DFT results

| crystal | space group | system | theory | remark | highest zone-center phonon frequency [cm⁻¹] |
|---|---|---|---|---|---|
| Pt8NiPd | #83 | +1.6% biaxial strain parallel to (001) | CHGNet 0.3.0 (machine-learned potential) | without LO-TO splitting | 164 |